Simulation summary

compound	system	functional	remark	result
polar Pca2₁ phase of Hf<sub>0.5</sub>Zr<sub>0.5</sub>O<sub>2</sub> with 12.5 cat.% Ti	on a (111) polar-phase template at +2% epitaxial strain, in its own energetically favored orientation, one Hf<sub>14</sub>Zr<sub>14</sub>Ti<sub>4</sub>O<sub>64</sub> quasirandom configuration	HSE06 on r2SCAN+rVV10 geometries	not checked against measurements	HOMO energy relative to the polar Pca2_1 film, anion-aligned 0.00 eV; conduction band minimum relative to that of the polar Pca21 film (aligned at the anions) 0.00 eV
hydroxylated α-Al2O3(1-102), with 4.1 terminal OH and 4.1 bridging OH per nm², after adsorbing 6.6 HF per nm²	removal of one surface atom as H2O(g), surface unit cell of 1.22 nm²	HSE06//r2SCAN+rVV10	not checked against measurements; a rebuilt layer, which a real surface needn't reach; an upper bound; the starting surface has a lower form	E<sub>rem</sub>, lowest value among the sites found, any ligands sourced from the surface 0.56 eV
4H-SiC	Mg<sub>Si</sub>-N<sub>C</sub>, 4H polytype, charge +1, spin 1, on the hexagonal site of C and the quasi-cubic site of Si, about Cs symmetry, nucleus: C with 3 Si at 1.85 to 1.87 Å and 1 Mg at 2.13 Å, with the most spin, mean of 2 alike	PBEsol on HSE06 geometries	-	¹³C Fermi contact term a 10.1 MHz; dipolar ¹³C hyperfine coupling constant T (A∥ = a<sub>iso</sub> + 2T) 14.0 MHz; Voronoi spin population of the atom 0.312 electrons
amorphous Ga2O3	O atom (of a hydroxyl; neighbours Ga at 1.87 Å (which has 4 O), Ga at 1.98 Å (5 O); H at 0.983 Å; 0.98 Å from the defect) at interstitial H (charge +1; as a hydroxyl; nearest metals Ga at 2.4 Å, Ga at 2.5 Å, Ga at 2.8 Å, Ga at 3.0 Å and Ga at 3.1 Å), 1 eV broadening, energy scale calibrated to ZnO's measured peak	r2SCAN with half a core hole	not checked against measurements; a learned potential made the glass; includes a lasting rearrangement of the glass	cross section at the 1st of 4 maxima in the O K-edge NEXAFS spectrum 0.63 Mb; absolute height of the 2nd of 4 peaks in the oxygen K-edge absorption spectrum 1.12 Mb; photoabsorption cross-section σ at the 3rd of 4 O K-edge peaks 1.76 Mb; peak absorption cross section σ<sub>peak</sub> at the oxygen K edge (4th peak out of 4) 0.49 Mb
AlN(0001), with three F for every four top Al atoms	surface Al atom (bonded to 3 N and F; 1.8 Å below the adsorbate-free surface's top heavy atom) beside intact adsorbed CO, coverage 1.00 per nm²	r2SCAN ΔSCF on r2SCAN+rVV10 geometries	its lab check passed, but had no case like this; the slab has an unscreened polarization field; the slab's own field lowers the top's lines by roughly 0.55 eV against the substrate's; a bond of the surface opens	aluminum 2p3/2 core-electron binding energy shift (ΔCEBE) from the same level in the substrate 1.04 eV; ΔBE_initial(Al 2p3/2) vs. substrate peak 0.77 eV
non-crystalline In–Ga–Zn oxide with [In]:[Ga]:[Zn] = 1:4:1	O atom (bonded to 3 Ga; 2.30 Å from the defect) at an O vacancy with one H 2.0 Å away (charge -1; as H on metal; the missing O was bonded to 1 In and 2 Ga; the metals nearest to the vacant site are Ga at 1.5 Å, In at 1.6 Å, Ga at 2.3 Å, Ga at 3.3 Å and Zn at 3.6 Å)	LAK on r2SCAN geometries	such values missed their lab check; a learned potential made the glass; metals trap two of the electrons, and in HSE06 such forms are almost never as stable as charge +1	¹⁷O QCC (C_Q) 6.85 MHz
baddeleyite-type HfO<sub>2</sub>	Sn<sub>Hf</sub>-Zr<sub>Hf</sub>, charge -1, spin 1/2, about C1 symmetry, nucleus: Hf with 7 O at 2.06 to 2.23 Å, 4.0 Å from the atom with the most spin	DD-PBE0 on HSE06 geometries	this charge is never the stable one	Voronoi spin population of the atom 0.008 electrons
ZB InP	Bi<sub>In</sub> defect, charge-state-specific ground-state geometry	DD-r2SCAN	-	triply degenerate eigenvalue of the elastic dipole tensor (q = 0, > 0 for dilatation of the crystal) 6.8 eV